Simulation summary

Calculations on C₂H₇N (P2₁/c) with r2SCAN meta-GGA yield a r²SCAN energy gap without spin-orbit interaction of 5.70 eV.